ordered Cd0.5Zn0.5S0.875Se0.125 in No. 156; PBEsol; Debye temperature from elastic constants 259.2 K
PbSrCl4 in No. 123; PBEsol; Debye temperature from elastic constants 196.5 K
CdBaSe2 in No. 194; PBEsol; Debye temperature from elastic constants 186.2 K
Cs2TeCl4Br2 in No. 139; PBEsol; Debye temperature from elastic constants 130.0 K
InKSe2 in No. 164; PBEsol; Debye temperature from elastic constants 232.4 K
Ir3Ru3MoW in No. 38; PBEsol; Debye temperature from elastic constants 492.9 K
HgNa2SiS3Se in No. 8; PBEsol; Debye temperature from elastic constants 205.3 K
AlPO4 in Cmcm; r²SCAN; Debye temperature from elastic constants 847.6 K [experiment: AlPO4 (α-quartz type, P3121): Debye temperature 492.5 K (298 K, from elastic constants, ultrasonic pulse)]